CsNO$_{3}$ (10$\bar{1}$0) (P3$_{1}$), O-terminated, with O and O beneath, from the bulk band edges
functional: DFT (r2SCAN)
electron affinity: 2.2 eV

Mo$_{3}$Al$_{8}$ (113) (C2/m), Mo-terminated, with MoAl$_{8}$ beneath
functional: DFT (r2SCAN)
surface energy σ: 1.8 J m-2

MgMoO$_{4}$·H$_{2}$O (P$\bar{1}$), interstitial magnesium
functional: DD-RSH-CAM
remark: further charges may be stable
(2+/1+) thermodynamic transition level above the valence band edge: 5.21 eV
(2+/1+) thermodynamic transition level below the conduction band edge: 2.89 eV
(1+/0) thermodynamic transition level above the valence band edge: 5.68 eV
(1+/0) thermodynamic transition level below the conduction band edge: 2.42 eV

CsGdS$_{2}$ (10$\bar{1}$1) (R$\bar{3}$m), terminated by half a plane of Cs, with S beneath
functional: r2SCAN+rVV10
surface energy σ: 0.6 J m-2